Calculated properties

r2SCAN predicts that NaGaW2O8 (P-3m1) has an electron effective mass of 2.29 m_e.
PBEsol predicts that YCoZn$_4$ (F$\bar{4}$3m, #216) has an electron effective mass of 0.89 m_e.
revTPSS gives Ba$_2$AgSbO$_6$ (I4/m, #87) (-1.2% uniaxial strain along [001]) an electron effective mass of 2.36 m_e.
r2SCAN gives Tl2CaMn2Te4 (C2/m) an electron effective mass of 0.74 m_e.
PBEsol gives Ga4P3As (R3m) (remark: doubtful) an electron effective mass of 0.16 m_e.
PBEsol predicts that Al$_7$P$_2$AsSb$_4$ (R3m, #160) (remark: doubtful: the gap is so narrow that the bands may be inverted) has an electron effective mass of 0.13 m_e.
MS0 predicts that LiNbRhAl (F$\bar{4}$3m, #216) (remark: doubtful: the gap is so narrow that the bands may be inverted) has an electron effective mass of 0.24 m_e.
MGGAC predicts that Hf2SnSSe5 (P3m1) (+2% biaxial strain in the (0001) plane, other dimensions held) has an electron effective mass of 0.50 m_e.
TASK gives RbNiO$_6$I (P312, #149) (remark: doubtful) an electron effective mass of 3.12 m_e.
LDA predicts that C6I6 (P21/c) (-2.25% biaxial strain in the (001) plane, other dimensions held) has an electron effective mass of 0.67 m_e.
r2SCAN predicts that Mg3ZnN2O (P4/mmm) has an electron effective mass of 0.50 m_e.
PBEsol predicts that ZnCdGe$_2$P$_2$As$_2$ (C2, #5) has an electron effective mass of 0.04 m_e.